Relaxed structures from a DFT study of the reaction Ti-O + NH3 → Ti-NH2 + H-O of one molecule with one Ti-O bond in amorphous SrTiO3

They can include metastable forms, forms that only their symmetry keeps from distorting, and reference structures, such as a clean host or a free molecule. Many lattices were held, and may come from another functional. Learned potentials proposed many of the starting structures, and made any amorphous part.

A cell of the film with the gas or its products, at a minimum along the reaction's path (3 H, 1 N, 63 O, 21 Sr and 21 Ti atoms), relaxed in r2SCAN+rVV10:
109
Lattice="11.5329 0.0916 -0.0986 0.0963 11.2279 0.1256 -0.1031 0.1355 11.4863" pbc="T T T"
Ti 9.418 8.355 0.105
O 10.278 3.337 0.295
Ti 3.616 8.809 0.297
Ti 4.299 3.235 0.376
O 7.88 9.506 0.414
Sr 5.66 11.27 0.355
Sr 7.63 3.247 0.505
O 5.494 4.608 0.825
O 3.765 6.948 0.816
O 9.77 6.712 0.912
O 0.278 11.019 0.949
O 8.545 0.909 1.023
Ti 10.294 4.926 1.26
O 1.669 9.015 1.419
O 4.365 1.832 1.536
O 1.126 2.498 1.692
O 4.19 9.832 1.703
Sr 2.392 0.365 1.921
Sr 1.575 6.619 1.945
Ti 8.409 10.553 1.92
O 9.839 9.216 1.997
O 6.177 7.03 2.083
O 3.175 4.401 2.155
O 8.858 4.549 2.231
Ti 4.825 5.87 2.216
Ti 0.205 9.526 2.441
Sr 10.383 1.772 2.681
O 0.033 4.696 2.726
O 6.714 10.833 2.713
Ti 1.872 3.615 3.08
Sr 8.383 6.858 3.089
O 5.636 4.75 3.621
O 0.375 8.076 3.557
Sr 5.217 8.96 3.584
O 0.551 10.854 3.625
O 9.113 11.124 3.622
O 7.446 2.135 3.725
Sr 4.957 2.517 3.739
O 3.956 6.679 3.717
Ti 7.312 0.456 4.149
O 2.53 2.263 4.108
O 1.645 4.876 4.517
O 10.514 3.176 4.644
O 7.646 8.77 4.607
Ti 11.225 4.772 4.665
O 9.909 6.017 4.884
Ti 5.305 5.921 5.031
Sr 10.159 9.304 4.999
O 5.657 0.645 5.196
O 7.102 6.257 5.212
O 3.339 9.5 5.294
Sr 8.182 3.947 5.353
Sr 2.003 7.396 5.393
Sr 1.836 0.228 5.47
O 5.069 7.599 5.942
N 8.269 0.173 6.027
Ti 7.169 7.975 6.164
H 7.896 1.115 6.298
H 9.376 11.367 6.351
O 4.879 4.999 6.511
O 11.473 7.847 6.526
Sr 2.418 3.879 6.605
H 7.808 10.665 6.613
O 11.208 10.938 6.647
O 0.029 4.874 6.663
Ti 4.428 9.458 6.78
Ti 10.426 6.417 6.854
O 6.318 9.592 6.854
O 7.038 2.325 6.987
O 8.82 7.969 6.992
Ti 5.344 1.136 7.062
O 1.289 1.76 7.296
O 8.693 5.216 7.394
O 3.951 11.133 7.416
O 4.282 2.484 7.486
O 2.68 6.158 7.46
Ti 11.357 0.989 7.753
O 9.819 1.981 7.8
Ti 4.415 6.596 7.777
O 6.576 7.046 8.142
O 3.962 8.394 8.146
Ti 8.014 1.33 8.422
Sr 10.554 9.096 8.518
O 6.185 0.611 8.649
Sr 6.034 3.895 8.675
Ti 8.252 6.461 8.723
O 10.391 6.523 8.709
O 8.859 10.97 9.049
Sr 10.033 4.036 9.119
Sr 6.827 9.521 9.228
Sr 2.763 1.386 9.259
O 4.504 5.785 9.385
O 0.459 11.035 9.459
O 8.095 2.441 9.789
Sr 2.088 6.256 9.882
O 0.355 2.494 10.001
O 7.784 5.276 10.017
O 8.493 7.941 10.01
O 1.963 8.545 10.53
O 5.21 2.559 10.649
Sr 10.036 0.965 10.708
O 4.997 9.127 10.809
O 2.615 3.568 10.882
O 10.774 9.223 10.919
Sr 6.013 6.846 11.018
Ti 1.081 10.104 11.065
O 2.723 10.979 11.181
Ti 0.811 3.42 11.467
O 0.47 5.219 11.517

A cell of the film with the gas or its products, at a minimum along the reaction's path (3 H, 1 N, 63 O, 21 Sr and 21 Ti atoms), relaxed in r2SCAN+rVV10:
109
Lattice="11.5329 0.0916 -0.0986 0.0963 11.2279 0.1256 -0.1031 0.1355 11.4863" pbc="T T T"
Ti 9.398 8.377 0.115
O 10.275 3.365 0.276
Ti 3.624 8.815 0.302
Ti 4.316 3.219 0.38
Sr 7.664 3.262 0.391
O 7.904 9.588 0.404
Sr 5.68 11.256 0.423
O 5.514 4.597 0.815
O 3.781 6.941 0.797
O 9.761 6.725 0.916
O 0.263 11.018 0.965
O 8.546 0.956 1.065
Ti 10.284 4.944 1.263
O 1.662 9.02 1.446
O 4.364 1.828 1.55
O 1.12 2.504 1.695
O 4.189 9.819 1.726
Sr 2.382 0.365 1.931
Sr 1.592 6.624 1.947
O 9.811 9.211 2.034
Ti 8.408 10.592 1.967
O 6.196 7.04 2.059
O 3.195 4.399 2.151
O 8.85 4.562 2.238
Ti 4.856 5.874 2.194
Ti 0.191 9.516 2.468
Sr 10.389 1.778 2.695
O 0.041 4.72 2.713
O 6.734 10.828 2.766
Ti 1.888 3.617 3.071
Sr 8.406 6.947 3.076
O 5.673 4.754 3.611
O 0.367 8.067 3.574
Sr 5.207 8.983 3.627
O 0.552 10.851 3.638
Sr 4.987 2.51 3.747
O 3.976 6.676 3.704
O 9.129 11.139 3.669
O 7.456 2.105 3.863
O 2.543 2.27 4.109
Ti 7.347 0.424 4.278
O 1.661 4.881 4.505
O 10.532 3.209 4.623
Ti 11.243 4.797 4.644
O 7.625 8.833 4.653
O 9.917 6.043 4.862
Ti 5.293 5.917 5.011
Sr 10.158 9.339 5.056
O 5.571 0.602 5.186
Sr 8.188 4.089 5.189
O 7.081 6.324 5.176
O 3.3 9.447 5.339
Sr 1.979 7.352 5.412
Sr 1.857 0.208 5.464
O 5.021 7.561 5.979
N 8.226 0.244 6.161
H 9.251 0.246 6.174
H 7.454 1.834 6.228
Ti 7.149 7.994 6.19
O 4.883 4.96 6.479
O 11.466 7.838 6.538
Sr 2.425 3.829 6.579
O 0.03 4.884 6.649
H 7.963 10.568 6.606
O 11.31 10.885 6.662
O 7.024 2.488 6.822
Ti 10.413 6.407 6.847
Ti 4.366 9.348 6.835
O 6.229 9.567 6.882
Ti 5.24 0.993 7.03
O 8.799 7.998 7.014
O 1.33 1.733 7.303
O 8.686 5.241 7.343
O 4.27 2.41 7.463
O 2.675 6.077 7.471
O 3.901 11.055 7.487
O 9.889 1.955 7.729
Ti 11.41 0.948 7.753
Ti 4.412 6.503 7.772
O 6.569 7.048 8.152
O 3.905 8.288 8.2
Ti 8.129 1.221 8.267
O 6.27 0.628 8.518
Sr 10.598 9.064 8.534
Sr 6.053 3.786 8.646
Ti 8.249 6.45 8.712
O 10.367 6.513 8.705
Sr 10.036 4.002 9.047
O 8.923 10.936 9.053
Sr 6.843 9.537 9.238
Sr 2.752 1.395 9.305
O 4.531 5.681 9.371
O 0.472 11.027 9.493
O 8.133 2.396 9.641
Sr 2.129 6.248 9.901
O 0.357 2.497 10.002
O 7.781 5.239 9.982
O 8.464 7.923 10.039
O 1.956 8.536 10.562
Sr 10.018 0.968 10.717
O 5.229 2.517 10.66
O 5.007 9.142 10.816
O 2.625 3.542 10.901
O 10.766 9.22 10.937
Sr 6.005 6.825 10.974
Ti 1.073 10.1 11.096
O 2.724 10.966 11.207
Ti 0.803 3.431 11.469
O 0.495 5.23 11.519

A cell of the film after the reaction (3 H, 1 N, 63 O, 21 Sr and 21 Ti atoms), relaxed in r2SCAN+rVV10:
109
Lattice="11.5329 0.0916 -0.0986 0.0963 11.2279 0.1256 -0.1031 0.1355 11.4863" pbc="T T T"
Ti 9.394 8.391 0.121
Sr 7.668 3.291 0.332
O 10.269 3.385 0.272
Ti 3.626 8.831 0.302
Ti 4.315 3.223 0.39
O 7.928 9.653 0.371
Sr 5.678 11.269 0.431
O 5.52 4.607 0.807
O 3.794 6.956 0.8
O 9.748 6.729 0.919
O 0.239 11.028 0.97
O 8.527 1.009 1.089
Ti 10.272 4.955 1.271
O 1.657 9.041 1.46
O 4.368 1.837 1.566
O 1.113 2.516 1.7
O 4.187 9.83 1.732
Sr 2.373 0.377 1.933
Sr 1.588 6.636 1.91
O 9.788 9.211 2.034
Ti 8.398 10.628 1.971
O 3.198 4.415 2.127
O 6.21 7.043 2.051
Ti 4.872 5.88 2.183
O 8.846 4.563 2.257
Ti 0.178 9.519 2.473
Sr 10.393 1.783 2.699
O 0.049 4.746 2.699
O 6.735 10.827 2.776
Ti 1.907 3.624 3.06
Sr 8.414 7 3.078
O 5.684 4.736 3.611
O 0.356 8.064 3.567
O 0.552 10.851 3.646
O 3.997 6.674 3.706
Sr 5.169 8.998 3.653
O 9.136 11.128 3.666
Sr 5.03 2.462 3.769
O 7.471 2.018 4.115
O 2.568 2.282 4.104
Ti 7.357 0.286 4.376
O 1.672 4.885 4.492
O 10.55 3.236 4.607
Ti 11.257 4.823 4.623
O 7.568 8.93 4.694
O 9.927 6.071 4.851
Ti 5.304 5.913 4.999
Sr 10.178 9.354 5.072
O 5.53 0.506 5.195
Sr 8.219 4.145 5.172
O 7.081 6.378 5.154
Sr 1.969 7.327 5.41
O 3.269 9.421 5.379
Sr 1.874 0.206 5.471
H 7.223 2.077 5.926
O 5.003 7.545 6.003
H 9.283 0.315 6.161
Ti 7.115 8.027 6.216
N 8.375 11.336 6.328
Sr 2.441 3.789 6.541
O 4.912 4.937 6.466
O 11.467 7.848 6.543
O 0.036 4.902 6.634
H 8.265 10.397 6.709
O 11.352 10.877 6.67
O 7.038 2.453 6.807
Ti 10.416 6.412 6.842
Ti 4.315 9.303 6.888
O 6.171 9.559 6.947
Ti 5.236 0.907 7.043
O 8.778 8.029 7.021
O 1.337 1.731 7.31
O 8.691 5.264 7.322
O 4.276 2.352 7.421
O 2.673 6.013 7.446
O 3.874 11.011 7.547
O 9.905 1.966 7.668
Ti 11.416 0.947 7.755
Ti 4.403 6.453 7.761
Ti 8.144 1.226 8.19
O 6.561 7.051 8.16
O 3.835 8.215 8.226
O 6.281 0.639 8.534
Sr 10.611 9.068 8.539
Sr 6.042 3.739 8.622
Ti 8.244 6.458 8.707
O 10.367 6.521 8.699
Sr 10.041 4.001 9.016
O 8.954 10.956 9.024
Sr 2.752 1.397 9.311
Sr 6.878 9.569 9.269
O 4.524 5.633 9.36
O 0.468 11.032 9.507
O 8.146 2.41 9.576
Sr 2.112 6.27 9.862
O 0.34 2.498 10
O 7.775 5.237 9.961
O 8.458 7.918 10.052
O 1.947 8.541 10.584
Sr 9.984 0.97 10.714
O 5.234 2.518 10.672
O 5.007 9.158 10.814
O 2.621 3.513 10.911
Sr 5.981 6.823 10.94
O 10.768 9.213 10.944
Ti 1.064 10.113 11.108
O 2.718 10.974 11.216
Ti 0.793 3.437 11.463
O 0.504 5.236 11.497

A cell of the film after the reaction (3 H, 1 N, 63 O, 21 Sr and 21 Ti atoms), relaxed in r2SCAN+rVV10:
109
Lattice="11.5329 0.0916 -0.0986 0.0963 11.2279 0.1256 -0.1031 0.1355 11.4863" pbc="T T T"
Ti 9.392 8.465 0.13
O 10.3 3.405 0.234
Sr 5.604 0.08 0.288
Ti 3.618 8.882 0.273
Ti 4.316 3.27 0.353
Sr 7.67 3.315 0.364
O 7.92 9.703 0.388
O 5.501 4.66 0.778
O 3.751 7.008 0.751
O 9.826 6.811 0.927
O 0.252 11.123 0.945
O 8.55 1.024 1.052
Ti 10.311 5.006 1.212
O 1.65 9.1 1.417
O 4.365 1.88 1.525
O 1.146 2.558 1.675
O 4.199 9.855 1.706
Sr 2.403 0.422 1.932
Sr 1.569 6.695 1.922
O 6.186 7.107 2.026
O 9.809 9.294 2.046
Ti 8.41 10.68 2.003
O 3.194 4.468 2.131
O 8.864 4.604 2.154
Ti 4.842 5.938 2.179
Ti 0.187 9.595 2.454
Sr 10.41 1.853 2.623
O 0.042 4.765 2.692
O 6.742 10.924 2.805
Ti 1.893 3.682 3.053
Sr 8.382 6.894 3.072
O 5.662 4.835 3.565
O 0.386 8.144 3.554
Sr 5.261 9.035 3.602
O 0.569 10.921 3.62
Sr 4.989 2.596 3.7
O 3.975 6.749 3.675
O 9.138 11.238 3.681
O 7.456 2.234 3.808
O 2.555 2.339 4.088
Ti 7.356 0.586 4.31
O 1.658 4.945 4.494
O 10.554 3.232 4.594
Ti 11.245 4.829 4.624
O 7.689 8.771 4.619
O 9.912 6.058 4.866
Ti 5.301 5.965 5.005
Sr 10.168 9.351 5.028
O 5.583 0.728 5.174
O 7.097 6.287 5.217
Sr 8.224 4.019 5.328
O 3.356 9.543 5.29
Sr 1.884 0.284 5.442
Sr 2.029 7.437 5.358
O 5.04 7.611 5.945
H 9.279 0.269 6.054
N 8.26 0.262 6.156
Ti 7.203 7.99 6.18
H 7.996 10.54 6.437
O 4.831 5.028 6.462
O 11.501 7.835 6.486
Sr 2.423 3.916 6.586
O 0.02 4.885 6.645
O 11.344 10.902 6.674
Ti 10.43 6.423 6.835
Ti 4.43 9.477 6.781
O 6.301 9.59 6.809
O 6.983 2.547 6.931
Ti 5.316 1.172 7.017
O 8.848 8.055 7.032
O 1.336 1.787 7.279
O 8.721 5.289 7.375
O 3.977 11.159 7.441
O 4.268 2.516 7.511
O 2.66 6.198 7.477
Ti 11.424 1 7.735
O 9.889 2.009 7.687
Ti 4.394 6.624 7.744
H 9.049 10.687 7.92
Ti 8.013 1.517 8.039
O 6.609 7.086 8.136
O 3.963 8.419 8.154
O 6.323 0.635 8.481
Sr 10.896 8.997 8.554
Sr 6.015 3.949 8.677
Ti 8.288 6.518 8.735
O 10.417 6.557 8.706
O 9.006 10.879 8.873
Sr 10.069 4.053 9.062
Sr 6.834 9.562 9.191
Sr 2.775 1.434 9.273
O 4.527 5.819 9.358
O 0.501 11.093 9.473
O 8.121 2.457 9.582
Sr 2.174 6.279 9.946
O 0.361 2.511 9.974
O 7.813 5.303 10
O 8.448 7.964 10.078
O 1.894 8.609 10.515
Sr 9.94 0.94 10.631
O 5.237 2.569 10.642
O 5.003 9.207 10.79
O 2.627 3.596 10.867
O 10.722 9.36 10.934
Sr 6.018 6.9 10.976
Ti 1.075 10.198 11.103
O 2.737 11.026 11.201
Ti 0.797 3.45 11.442
O 0.497 5.26 11.495

A cell of the film with the gas or its products, at a minimum along the reaction's path (3 H, 1 N, 63 O, 21 Sr and 21 Ti atoms), relaxed in r2SCAN+rVV10:
109
Lattice="11.2745 0.0599 0.3633 0.0563 11.0389 -0.1256 0.3775 -0.1313 12.0262" pbc="T T T"
Ti 0.39 0.621 0.106
Sr 3.336 2.112 0.33
O 2.112 10.998 0.456
O 0.646 2.515 0.624
O 2.392 8.277 0.606
O 4.936 9.755 0.617
Sr 8.653 10.246 0.631
O 7.102 1.125 0.925
O 5.534 3.699 0.857
O 5.775 6.491 1.16
Ti 6.062 8.391 1.344
O 0.677 5.272 1.449
Sr 3.257 6.002 1.351
Ti 3.234 9.584 1.435
O 8.081 4.893 1.564
Sr 9.104 2.469 1.716
Ti 9.822 5.566 1.706
Sr 0.221 8.81 1.815
O 10.561 0.28 2.015
Ti 0.955 3.551 2.289
O 2.744 3.556 2.268
Ti 6.332 5.057 2.292
O 7.19 9.195 2.49
O 4.28 1.42 2.635
O 9.961 7.032 2.743
O 4.193 8.364 2.689
O 2.141 9.884 2.921
O 10.14 4.293 3.108
O 4.632 5.099 3.18
O 0.498 1.99 3.305
Ti 4.538 3.084 3.278
O 6.414 3.23 3.263
Sr 6.495 0.474 3.417
O 6.983 6.077 3.724
O 1.115 7.392 3.752
Ti 10.404 0.437 3.962
O 8.849 1.313 3.962
Ti 11.166 6.011 4.105
Ti 2.768 8.337 4.068
O 10.262 9.718 4.144
O 0.922 4.451 4.195
Sr 8.378 8.061 4.459
Sr 2.605 0.688 4.658
Ti 5.327 6.439 4.742
O 3.488 6.864 4.861
O 4.117 2.793 5.033
Sr 8.008 4.129 4.968
O 4.997 0.334 5.339
O 10.077 6.334 5.426
Ti 11.418 2.773 5.469
O 2.596 9.393 5.49
H 6.656 9.514 5.451
O 11.111 0.847 5.72
O 6.011 7.837 5.673
N 7.357 10.248 5.658
Sr 2.846 4.751 5.883
O 5.312 5.222 5.968
Sr 0.25 8.644 6.132
O 1.492 2.796 6.213
O 9.921 3.297 6.261
H 8.035 9.733 6.264
H 6.827 10.834 6.319
Ti 5.107 1.754 6.407
O 6.861 2.491 6.358
Sr 8.886 1.058 6.911
Sr 4.606 9.601 7.042
O 9.209 8.911 7.082
O 1.035 6.43 7.176
O 3.515 0.986 7.42
O 7.677 4.928 7.357
Sr 10.103 5.213 7.773
Sr 5.832 6.563 7.916
O 5.997 0.596 7.971
O 5.022 3.005 8.06
Ti 6.897 3.513 8.067
Sr 1.438 1.853 8.354
O 3.553 7.83 8.358
O 3.211 4.987 8.469
Ti 2.274 6.591 8.482
O 6.717 8.704 8.62
O 0.416 9.267 8.643
Ti 8.488 8.56 8.672
O 8.282 2.58 8.822
O 10.37 0.944 8.906
Ti 4.56 1.111 9.029
O 8.91 6.879 9.243
O 6.088 4.652 9.601
O 4.264 10.546 9.592
O 10.925 3.534 9.728
Ti 4.269 4.044 9.683
O 3.289 2.418 9.886
Ti 10.875 10.605 9.943
O 9.078 9.754 10.036
Ti 9.657 2.348 10.109
O 1.547 6.727 10.107
O 1.187 0.389 10.296
Sr 2.479 9.193 10.335
Sr 6.444 10.184 10.548
O 5.743 1.624 10.707
Sr 10.665 7.62 10.707
Sr 1.196 4.448 11.031
O 3.66 4.599 11.274
Sr 7.724 5.675 11.258
O 8.419 3.164 11.37
O 10.132 1.109 11.523
O 11.311 9.674 11.812
Ti 6.862 2.363 11.934
O 7.545 8.252 11.936
O 10.329 5.675 11.957

A cell of the film with the gas or its products, at a minimum along the reaction's path (3 H, 1 N, 63 O, 21 Sr and 21 Ti atoms), relaxed in r2SCAN+rVV10:
109
Lattice="11.2745 0.0599 0.3633 0.0563 11.0389 -0.1256 0.3775 -0.1313 12.0262" pbc="T T T"
Ti 0.395 0.637 0.131
Sr 3.329 2.134 0.352
O 2.12 11.005 0.475
O 0.651 2.514 0.644
O 2.432 8.291 0.622
Sr 8.667 10.214 0.62
O 4.965 9.845 0.729
O 7.081 1.101 0.862
O 5.541 3.685 0.866
O 5.756 6.47 1.183
Ti 6.042 8.371 1.335
Sr 3.242 5.998 1.387
O 0.659 5.268 1.466
Ti 3.226 9.617 1.471
O 8.068 4.899 1.59
Ti 9.813 5.564 1.731
Sr 9.066 2.453 1.75
Sr 0.226 8.775 1.815
O 10.584 0.246 2.019
Ti 0.935 3.553 2.321
O 2.72 3.569 2.305
Ti 6.315 5.033 2.313
O 7.224 9.128 2.434
O 4.195 1.422 2.656
O 4.196 8.38 2.727
O 9.954 7.016 2.782
O 2.125 9.882 2.95
O 10.122 4.28 3.129
Sr 6.306 0.37 3.187
O 4.617 5.071 3.211
O 0.47 1.982 3.325
Ti 4.513 3.081 3.33
O 6.39 3.189 3.271
O 6.962 6.034 3.759
O 1.122 7.372 3.766
O 8.809 1.206 3.909
Ti 10.419 0.406 3.962
Ti 11.148 6.016 4.143
Ti 2.774 8.326 4.095
O 0.893 4.444 4.226
O 10.287 9.696 4.155
Sr 8.296 8.034 4.476
Sr 2.609 0.681 4.733
Ti 5.335 6.419 4.807
H 8.179 10.976 4.83
O 3.498 6.857 4.896
Sr 7.979 4.102 5.006
O 4.126 2.771 5.078
O 5.064 0.32 5.33
N 7.58 10.309 5.33
Ti 11.39 2.748 5.492
O 10.082 6.363 5.478
O 2.605 9.381 5.515
H 6.68 10.725 5.577
O 11.071 0.831 5.738
O 6.051 7.776 5.751
Sr 2.84 4.733 5.91
O 5.305 5.19 6.024
H 8.058 9.855 6.128
O 1.481 2.767 6.22
O 9.9 3.281 6.29
Ti 5.17 1.722 6.447
O 6.894 2.48 6.416
Sr 11.49 8.715 6.495
Sr 4.71 9.563 7.015
Sr 8.869 1.033 7.067
O 9.178 9.093 7.113
O 1.034 6.439 7.213
O 3.522 0.967 7.419
O 7.686 4.907 7.406
Sr 10.11 5.205 7.787
O 5.995 0.586 7.982
Sr 5.866 6.555 7.967
O 5.024 2.998 8.079
Ti 6.897 3.507 8.129
Sr 1.439 1.856 8.375
O 3.58 7.825 8.365
O 3.206 4.973 8.5
Ti 2.297 6.595 8.497
O 6.697 8.74 8.645
O 0.417 9.28 8.642
Ti 8.468 8.621 8.677
O 8.269 2.567 8.908
O 10.391 0.969 8.962
Ti 4.54 1.094 9.033
O 8.903 6.92 9.194
O 6.091 4.633 9.648
O 4.271 10.545 9.631
Ti 4.263 4.024 9.708
O 10.933 3.555 9.759
O 3.276 2.407 9.896
Ti 10.895 10.601 9.972
O 1.578 6.739 10.128
O 9.074 9.78 10.063
Ti 9.678 2.36 10.166
O 1.198 0.385 10.319
Sr 2.488 9.192 10.349
Sr 6.435 10.216 10.593
O 5.727 1.659 10.691
Sr 10.682 7.609 10.653
Sr 1.194 4.468 11.057
O 3.656 4.576 11.305
Sr 7.731 5.693 11.282
O 8.446 3.187 11.42
O 10.151 1.12 11.573
O 11.312 9.649 11.804
Ti 6.862 2.382 11.907
O 7.47 8.243 11.889
O 10.315 5.719 11.982

A cell of the film after the reaction (3 H, 1 N, 63 O, 21 Sr and 21 Ti atoms), relaxed in r2SCAN+rVV10:
109
Lattice="11.2745 0.0599 0.3633 0.0563 11.0389 -0.1256 0.3775 -0.1313 12.0262" pbc="T T T"
Ti 0.379 0.677 0.047
Sr 3.32 2.146 0.286
O 2.086 11.018 0.413
O 2.447 8.293 0.487
O 0.643 2.545 0.557
Sr 8.682 10.247 0.569
O 7.091 1.147 0.825
O 5.535 3.769 0.829
O 4.961 9.928 0.777
O 5.74 6.534 1.221
O 0.648 5.29 1.349
Sr 3.259 6 1.321
Ti 6.01 8.45 1.421
Ti 3.201 9.634 1.367
O 8.055 4.95 1.553
Ti 9.796 5.622 1.593
Sr 9.074 2.486 1.697
Sr 0.236 8.79 1.664
O 10.538 0.269 1.943
Ti 0.927 3.574 2.214
O 2.719 3.588 2.252
Ti 6.319 5.089 2.317
O 7.184 9.241 2.53
O 4.234 1.467 2.595
O 9.953 7.066 2.644
O 4.144 8.354 2.635
O 2.119 9.894 2.845
O 10.132 4.335 3.024
Sr 6.401 0.5 3.22
O 0.417 2.011 3.213
O 6.423 3.248 3.224
Ti 4.54 3.11 3.286
O 4.609 5.118 3.26
O 1.185 7.316 3.595
O 6.993 6.09 3.746
Ti 10.391 0.404 3.898
O 8.779 1.184 3.932
Ti 11.141 5.998 4
Ti 2.731 8.33 3.991
O 0.9 4.451 4.124
O 10.333 9.676 4.062
Sr 8.38 8.123 4.341
Sr 2.642 0.708 4.608
Ti 5.409 6.475 4.846
O 4.222 2.722 5.029
Sr 8.031 4.158 4.968
O 3.624 7.058 4.967
O 5.195 0.215 5.29
O 10.024 6.344 5.286
Ti 11.443 2.772 5.39
O 2.477 9.445 5.377
O 11.101 0.838 5.644
Sr 2.883 4.771 5.744
O 6.21 7.831 5.755
O 1.59 2.729 6.049
O 5.335 5.26 6.069
O 9.99 3.35 6.226
O 6.904 2.479 6.343
Ti 5.241 1.616 6.403
H 7.575 8.884 6.398
Sr 11.429 8.88 6.414
N 8.226 9.655 6.653
Sr 4.474 9.464 6.776
H 7.456 10.331 6.787
Sr 8.911 1.124 6.874
O 1.2 6.41 6.931
O 3.526 0.873 7.367
O 7.723 4.921 7.355
Sr 10.123 5.399 7.643
O 5.999 0.464 7.939
O 9.91 7.844 7.888
O 5.043 2.899 8.033
Sr 5.948 6.644 8.05
Ti 6.887 3.534 8.066
H 6.358 9.975 8.223
Sr 1.436 1.923 8.256
Ti 2.295 6.544 8.338
O 3.603 7.765 8.321
O 3.094 4.855 8.415
O 0.548 9.514 8.505
Ti 8.462 8.654 8.551
O 6.47 9.042 8.584
O 8.214 2.547 8.836
O 10.38 1.043 8.858
Ti 4.503 1.051 8.989
O 8.04 7.1 9.409
Ti 4.225 3.986 9.608
O 6.035 4.619 9.551
O 10.888 3.618 9.663
O 4.267 10.573 9.712
O 3.271 2.359 9.827
O 1.42 6.752 9.89
O 9.094 9.791 9.901
Ti 10.91 10.69 9.878
Ti 9.646 2.412 10.07
Sr 2.436 9.178 10.225
O 1.195 0.49 10.27
Sr 10.525 7.65 10.379
O 5.728 1.689 10.671
Sr 6.431 10.278 10.71
Sr 1.162 4.54 10.938
O 3.631 4.57 11.207
Sr 7.573 5.714 11.302
O 8.421 3.228 11.355
O 10.123 1.156 11.484
O 11.289 9.658 11.668
Ti 6.85 2.432 11.879
O 10.261 5.812 11.857
O 7.449 8.348 12.002

A cell of the film with the gas or its products, at a minimum along the reaction's path (3 H, 1 N, 63 O, 21 Sr and 21 Ti atoms), relaxed in r2SCAN+rVV10:
109
Lattice="11.5329 0.0916 -0.0986 0.0963 11.2279 0.1256 -0.1031 0.1355 11.4863" pbc="T T T"
Ti 9.293 8.517 0.112
O 10.241 3.466 0.316
Sr 5.598 0.13 0.383
Ti 4.254 3.347 0.424
Sr 7.657 3.349 0.426
Ti 3.619 8.918 0.356
O 7.915 9.781 0.462
O 3.816 7.036 0.813
O 5.524 4.67 0.856
O 9.546 6.851 0.905
O 0.211 11.138 1.021
O 8.562 1.098 1.129
Ti 10.242 5.136 1.24
O 1.632 9.147 1.539
O 4.322 1.934 1.557
O 1.142 2.648 1.692
O 4.171 9.918 1.786
Sr 2.363 0.468 1.955
O 6.264 7.109 2.038
Ti 8.412 10.765 2.1
O 3.208 4.513 2.217
Ti 4.906 5.988 2.214
Sr 1.751 6.782 2.174
O 9.769 9.345 2.186
O 8.883 4.647 2.32
O 11.546 5.265 2.508
Sr 10.467 1.893 2.591
Ti 0.156 9.627 2.565
O 6.748 10.947 2.791
Ti 1.844 3.665 3.124
Sr 8.452 7.229 3.118
O 8.971 0.155 3.736
O 5.693 4.919 3.689
O 4.026 6.886 3.709
O 0.354 8.225 3.711
O 0.512 11.001 3.693
O 7.247 2.251 3.814
Sr 4.914 2.671 3.768
Sr 5.162 9.28 3.778
O 2.611 2.399 4.138
O 0.169 3.226 4.222
Ti 7.248 0.64 4.447
Ti 11.434 5.032 4.523
O 1.744 5.263 4.454
O 9.866 6.055 4.811
O 7.608 9.173 4.798
O 5.365 0.468 4.922
Sr 8.002 4.35 4.866
H 9.589 1.58 5.033
Ti 5.255 6.146 5.029
O 7.024 6.646 5.134
Sr 10.158 9.569 5.175
N 9.701 2.511 5.446
Sr 1.89 0.392 5.484
H 10.703 2.691 5.475
O 3.176 9.557 5.464
Sr 1.931 7.505 5.59
O 4.95 7.737 6.069
Ti 7.084 8.237 6.247
O 7.464 1.087 6.379
H 9.452 2.344 6.423
Sr 2.484 3.91 6.506
O -0.012 4.916 6.548
O 4.918 5.135 6.503
O 11.343 7.847 6.548
O 11.425 10.956 6.746
Ti 5.408 0.838 6.844
Ti 10.3 6.4 6.765
O 4.676 2.453 6.903
O 8.726 8.067 7.04
Ti 4.222 9.442 6.962
O 6.084 9.801 6.958
O 8.521 5.248 7.277
O 1.416 1.86 7.405
O 2.662 6.082 7.55
O 3.879 11.191 7.535
Ti 4.4 6.568 7.828
Ti -0.013 0.896 7.963
O 9.924 1.849 8.017
O 6.502 7.223 8.189
Ti 8.047 1.141 8.269
O 3.777 8.333 8.297
O 6.183 0.786 8.594
Sr 6.028 3.765 8.643
O 10.223 6.509 8.64
Sr 10.566 9.048 8.589
Ti 8.177 6.506 8.655
O 8.813 10.868 9.037
Sr 9.964 4.052 9.104
Sr 6.742 9.611 9.283
Sr 2.899 1.442 9.366
O 4.582 5.699 9.393
O 8.021 2.449 9.582
O 0.471 11.045 9.56
O 7.727 5.303 9.944
O 0.334 2.542 10.042
Sr 2.199 6.302 10.033
O 8.415 8.018 10.045
O 5.082 2.615 10.63
Sr 9.954 0.994 10.698
O 1.927 8.609 10.668
O 2.577 3.729 10.933
O 4.994 9.254 10.876
Sr 6.025 6.895 10.994
O 10.708 9.332 10.993
Ti 1.037 10.165 11.189
O 2.694 11.049 11.256
O 0.358 5.333 11.399
Ti 0.737 3.552 11.455
